Crystal & Space group & Case & Theory & Remark & Result \\
\hline
Y4ON & F222 & - & SevenNet-0 (machine-learned potential) & - & atomic volume 20 Å^3/atom \\
Zn8S5Se3 & R3m & neutral Zn vacancy (site 8 of 8), 48-atom cell & r2SCAN & - & calculated largest spacing between adjacent energy levels near the Fermi level 1.987 eV; calculated HOMO-LUMO energy gap ΔE$_{HL}$ 0.000 eV \\
(311)-oriented L12 Fe$_{3}$Ga surface & Pm$\bar{3}$m, No. 221 & 5.4 Å film & PBEsol & - & surface energy γ 2.5 J/m^2 \\
Cu$_{5}$Ge & R32, No. 155 & point defect N$_{i}^{0}$, 24-atom cell & r2SCAN & - & largest host-atom relaxation distance 0.264 Å \\
Hf6InN & R-3 & P substituting for N, 1 in 4 & PBEsol & - & ΔE$_{sub}$ 2.4 eV \\
TiCoNi2Al4 & P4/mmm & - & r2SCAN & - & a-axis length 3.952 Å; c-axis lattice parameter 6.521 Å \\
MgCd2Cl6 & C2/m & sheet, 1 layer & rVV10 & - & formation energy from the elements -1.5 eV per atom \\
Ca$_{4}$RhPd$_{3}$ & P4/mmm, No. 123 & point defect V$_{Pd}^{0}$ (site 2 of 3), 32-atom cell, from the pure elements & r2SCAN & - & E$_{f}$ 1.0 eV \\
Hf5SnSb2 & I4/mcm & (101) surface, 12.5 Å film & PBEsol & - & E$_{vac}$ − E$_{F}$ 4.0 eV \\
Ir-Al compound IrAl3 & P63/mmc, no. 194 & Bi-on-Ir substitution, 25% Bi doping & r2SCAN & - & mean density of states in a window of roughly ±0.4 eV centred on E$_{F}$ 0.229 states/eV per atom \\
SrPdAl3 & I4mm & - & r2SCAN & - & mean density of states in a window of roughly ±0.2 eV centred on E$_{F}$ 0.416 states/eV per atom \\
MgInBr$_{3}$ & Pnma, No. 62 & point defect V$_{Mg}^{0}$, 40-atom cell & DSH & - & calculated largest spacing between adjacent energy levels near the Fermi level 2.628 eV; calculated HOMO-LUMO energy gap ΔE$_{HL}$ 2.628 eV \\
CaAg$_{5}$F$_{8}$ & I$\bar{4}$, No. 82 & point defect Au$_{Ag}$ (4-fold site), 1 in 10 & MGGAC & - & mean density of states in a window of roughly ±0.4 eV centred on E$_{F}$ 0.194 states/eV per atom \\
RbCrVCl6 & - & (11-20) film, about 9 Å thick, with Br for the outermost Cl & PBEsol & - & largest single-site spin moment (m$_{max}$) 3.173 μ_B \\
HfZrO2 & P321 & - & SCAN & doubtful: it includes the strain energy of another functional's geometry & energy of mixing ΔE$_{mix}$ (reference states: ZrO and HfO, both in space group P$\bar{6}$2m) 4.099 meV/atom \\
Pb$_{2}$RuBiO$_{6}$ & - & (001) film, about 8 Å thick (on the ordered crystal's own axes), with Sr for the outermost Pb & PBEsol & - & electron affinity (EA) 2.9 eV \\
TlMo$_{2}$O$_{2}$Cl$_{7}$ & P$\bar{1}$, No. 2 & point defect Sb$_{Mo}$ (5-fold site), 1 in 8 & DD-RSH-CAM & doubtful & calculated largest spacing between adjacent energy levels near the Fermi level 3.824 eV \\
Zr$_{8}$In$_{2}$C$_{3}$N$_{3}$ & P$\bar{3}$m1, No. 164 & point defect V$_{C}^{0}$ (site 1 of 2), 48-atom cell, from the pure elements & HSE06 & doubtful: it includes the strain energy of another functional's geometry & E$_{f}$ 1.9 eV \\
rhombohedral CrCl$_{3}$ & - & sheet, 2 layers & r²SCAN+rVV10 & - & cleavage energy 0.2 J/m^2 \\
Sr2PdGe2 & C2/m & - & LDA & - & mean density of states in a window of roughly ±0.2 eV centred on E$_{F}$ 0.535 states/eV per atom \\
BaMoW$_{2}$Se$_{3}$ & P2$_{1}$/m, No. 11 & - & PET-MAD-S 1.6 (machine-learned potential) & - & atomic volume 23 Å^3/atom \\
wolframite-type MgMoO$_{4}$ & - & point defect As$_{Mo}$, 1 in 4 & SCAN+rVV10 & - & net spin magnetic moment per cell 1 μ_B; largest single-site spin moment (m$_{max}$) 0.379 μ_B \\
Ir$_{2}$SbAsTe$_{2}$ & P2$_{1}$, No. 4 & - & HSE06 & - & energy of mixing ΔE$_{mix}$ (reference states: IrAsTe and IrSbTe, both in space group Pca21) 25.09 meV/atom \\
Cu$_{2}$CdSiS$_{2}$Te$_{2}$ & Fmm2, No. 42 & - & PBEsol & - & hole effective mass (harmonic mean over directions) 0.443 m0; G$_{H}$ 24.11 GPa; Young's modulus (Voigt–Reuss–Hill average) 64.48 GPa; Poisson's ratio (Voigt–Reuss–Hill average) 0.337; aggregate compressional wave velocity V$_{P}$ 4.275 km/s \\